Calculated properties

According to DFT (r2SCAN), monoclinic Cu2SiS3 has a volume of 17.4 Å^3/atom. At the DFT (r2SCAN) level, Al4SiC2 [Pm] shows a volume of 13.2 Å^3/atom. At the DFT (r2SCAN) level, FeNbHf2 [P4/nmm] shows a volume of 17.9 Å^3/atom. At the r2SCAN+rVV10 level, Bi5Ta3 [P21/m] shows a volume of 28.6 Å^3/atom. According to DFT (r2SCAN), Mn2NbSi [Fm-3m] has a volume of 12.4 Å^3/atom. At the r2SCAN+rVV10 level, AgAsSe3 [C2] shows a volume of 27.2 Å^3/atom. According to r2SCAN+rVV10, CaBr2F8 [P4/mcc] has a volume of 16.7 Å^3/atom. At the DFT (r2SCAN) level, MnCo3Ga4 [P4/mmm] shows a volume of 12.2 Å^3/atom. At the DFT (r2SCAN) level, MnGeSi2N5 [P21/m] shows a volume of 11.2 Å^3/atom. At the DFT (r2SCAN) level, Pd4Ni2Co10N3 [I4/mmm] shows a volume of 11.1 Å^3/atom. According to DFT (r2SCAN), InMnCrTi4Sb [Pmm2] has a volume of 17.2 Å^3/atom. At the r2SCAN+rVV10 level, Ge5C2F2 [P-1] shows a volume of 18.2 Å^3/atom. According to r2SCAN+rVV10, Ag3PtSbTe4 [P21/c] (no spin) has a volume of 25.0 Å^3/atom. According to DFT (r2SCAN), Ag6TiLa [Pmm2] has a volume of 19.9 Å^3/atom. At the DFT (r2SCAN) level, ZrSi6 [Cmcm] shows a volume of 19.1 Å^3/atom. At the r2SCAN+U level, TiFe3O6 [P1] shows a volume of 10.3 Å^3/atom. At the DFT (r2SCAN) level, Sr2YBiSe5 [P-1] shows a volume of 31.6 Å^3/atom. According to r2SCAN+U, Ca4NiO5 [Pmma] has a volume of 12.7 Å^3/atom. At the DFT (r2SCAN) level, NaBrF2 [R-3m] shows a volume of 18.1 Å^3/atom. At the DFT (r2SCAN) level, MoGa3O6 [Ia-3] shows a volume of 10.5 Å^3/atom. According to DFT (r2SCAN), La4NiGa3 [Pmm2] has a volume of 26.4 Å^3/atom. At the DFT (r2SCAN) level, SnZnV6 [Pm-3] shows a volume of 14.9 Å^3/atom. According to r2SCAN+rVV10, P2O2Te [Pna21] has a volume of 20.3 Å^3/atom. At the r2SCAN+rVV10 level, WZnS4 [I-4] shows a volume of 23.8 Å^3/atom.